A-type Y2O3 (P-3m1) (-3% uniaxial strain along [11-20]) was studied in DFT-r2SCAN, where its me* equals 0.81 m₀.
Within rVV10, C₂H₈N₂ (P2₁/c, no. 14) (at p = 4 GPa) is found to have a me* of 0.58 m₀.
C₈H₁₄O₄ (P1, no. 1) (under biaxial strain of +0.5% in the (010) plane) was studied in rVV10 (remark: doubtful), where its me* equals 6.29 m₀.
Tl₂SCl₄Br₂ (I4/mmm, no. 139) was studied in DFT-r2SCAN, where its me* equals 0.49 m₀.
Within DFT-r2SCAN, SnGe₂Si₃N₈ (Pm, no. 6) is found to have a me* of 0.37 m₀.
C₅H₃IN₂O₂ (P1, no. 1) (at p = 4 GPa) was studied in vdW-DF-cx (remark: doubtful), where its me* equals 2.17 m₀.
Within DFT-r2SCAN, CsNaInBi intermetallic (R3m, no. 160) is found to have a me* of 0.35 m₀.
the strontium scandium oxide Sr₂Sc₂O₅ (P4/mmm, no. 123) was studied in DFT (LDA), where its me* equals 0.75 m₀.